DFT (LDA) predicts that MnCoZrSi2 [I-4m2] (remark: doubtful) has a Hill-averaged shear modulus G_H of 89.18 GPa, a Hill Young's modulus E_H of 233.4 GPa, an elastic tensor component C11 of 289.7 GPa, an elastic tensor component C12 of 150.3 GPa, an elastic tensor component C13 of 164.3 GPa and an elastic tensor component C33 of 292.2 GPa.
MACE-MPA-0 (machine-learned potential) gives Na2O6SeZr [#148] (lattice fixed to that of Na2ZrTeO6) a Hill-averaged shear modulus G_H of 51.73 GPa, a Hill Young's modulus E_H of 130.2 GPa, an elastic tensor component C11 of 169.3 GPa, an elastic tensor component C12 of 47.02 GPa, an elastic tensor component C13 of 55.45 GPa and an elastic tensor component C33 of 152.8 GPa.
SevenNet-0 (machine-learned potential) gives KO3Ru [#11] a Hill-averaged shear modulus G_H of 17.12 GPa, a Hill Young's modulus E_H of 46.06 GPa, a Voigt-Reuss-Hill Poisson ratio ν_VRH of 0.345, a v_L (polycrystal) of 4.154 km s⁻¹, a transverse sound velocity v_t of the polycrystalline aggregate of 2.021 km s⁻¹ and an elastic-constant Debye temperature T_D of 274.7 K.
DFT-PBEsol gives Zn2Hg3Te5 [I-4m2] (on the lattice of Cd2Hg3Te5) a Hill-averaged shear modulus G_H of 16.66 GPa, a Hill Young's modulus E_H of 42.04 GPa, an elastic tensor component C11 of 54.99 GPa, an elastic tensor component C12 of 11.35 GPa, an elastic tensor component C13 of 22.31 GPa and an elastic tensor component C33 of 43.08 GPa.
DFT (r2SCAN) predicts that BNT (NaBiTi2O6) [#99] has a Hill-averaged shear modulus G_H of 34.51 GPa, a Hill Young's modulus E_H of 89.42 GPa, an energy per atom referenced to the C2/c structure of -47.81 meV/atom, a Voigt-Reuss-Hill Poisson ratio ν_VRH of 0.295 and a v_L (polycrystal) of 4.621 km s⁻¹.
PET-OMat-S (machine-learned potential) gives Al8CoTa2Ti [#25] a Hill-averaged shear modulus G_H of 71.41 GPa, a Hill Young's modulus E_H of 179.4 GPa, a Voigt-Reuss-Hill Poisson ratio ν_VRH of 0.256, a v_L (polycrystal) of 5.945 km s⁻¹, a transverse sound velocity v_t of the polycrystalline aggregate of 3.406 km s⁻¹ and an elastic-constant Debye temperature T_D of 452.9 K.
PET-MAD-S 1.6 (machine-learned potential) gives elemental lithium (Li) [#139] a Hill-averaged shear modulus G_H of 8.19 GPa, a Hill Young's modulus E_H of 20.51 GPa, an elastic tensor component C11 of 29.04 GPa, an elastic tensor component C12 of 0.47 GPa, an elastic tensor component C13 of 11.46 GPa and an elastic tensor component C33 of 19.54 GPa. Experimentally, Li (bcc, Im-3m) has a Young's modulus of 11.7 GPa. Experimentally, Li (phase not stated) has a shear modulus of 4.2 GPa (83 K, low reliability).
MACE-MPA-0 (machine-learned potential) gives Co2NiSn [P4/mmm] (remark: doubtful: it relaxed to a cell whose proportions differ from the given one's by over 8%) a Hill-averaged shear modulus G_H of 74.15 GPa, a Hill Young's modulus E_H of 194.9 GPa, an elastic tensor component C11 of 243.2 GPa, an elastic tensor component C12 of 151.5 GPa, an elastic tensor component C13 of 142.9 GPa and an elastic tensor component C33 of 218.7 GPa.